Formula, Space group, Case, Method, Ionization potential (IP) [eV], observed
2H-SnS2, P-3m1, "sheet, 2 layers", PBEsol+D3(BJ), 6.7, "SnS2 (P-3m1): ionisation energy = 6.44 eV (single crystal, 300 K, slight surface contamination, possible band bending, XPS)"